With r²SCAN, we obtain for ZnMgCo4La2 (space group Amm2) a density of states N(E) averaged over approximately E_F ± 0.2 eV of 0.737 states/eV per atom, a spin polarization near the Fermi level of -15.32 % and a maximum site-projected spin moment of 1.612 Bohr magnetons. Calculations on Ti3Nb2V2N7 (space group R3m) (+0.75% biaxial strain in the (0001) plane) with GGA-PBEsol yield a calculated VBM–CBM gap of 0.00 eV. With PET-OMat-S (machine-learned potential), we obtain for Sr2AgAuBi2 (space group P-4m2) a wavenumber of the lowest-lying optical phonon at the Brillouin zone centre (negative if imaginary) of 42.33 1/cm. With optB88-vdW, we obtain for Al4CuIr2 (space group R-3m) a density of states N(E) averaged over approximately E_F ± 0.2 eV of 0.261 states/eV per atom. With PBEsol+DMFT, we obtain for RuW (space group Pmma) a maximum dynamically screened moment of a d shell in the paramagnetic state of 0.058 Bohr magnetons, a max. instantaneous d moment of 1.520 Bohr magnetons and a quasiparticle mass enhancement 1/Z of 1.071. With r²SCAN, we obtain for CuRhSrGe2 (space group I-4m2) a volumetric mass density of 7.007 g cm⁻³, a mean nearest-neighbour distance of 2.628 Å, a lattice constant a of 4.233 Å, a c of 10.56 Å and a mean Rh-site bond distance (CN = 4) of 2.460 Å. With GFN1-xTB (tight binding), we obtain for Al3InP3As (space group P3m1) a G_VRH of 28.53 GPa, a VRH-averaged elastic modulus E of 75.14 GPa, a stiffness matrix element C11 of 107.3 GPa, a stiffness matrix element C12 of 53.05 GPa, a stiffness matrix element C13 of 39.60 GPa and a stiffness matrix element C33 of 137.4 GPa. With HSE03, we obtain for fluorite CaF2 (+3% biaxial strain in the (110) plane, other dimensions held) a conduction-band effective mass of 0.55 m_0.